DFT results

r²SCAN predicts that Mg4Mo2O9 [P-3c1] has a shear modulus of 79 GPa and a Young's modulus of 204 GPa.
r²SCAN predicts that CrSb2S4Br [C2/m, No. 12] has a volume of 24.0 Å³ per atom.